[r2SCAN+rVV10] Pb (111) [Fm-3m]/InSe (0001) [P-6m2] junction (remark: this method failed a lab check: work of separation): separation work = 0.386 J m⁻²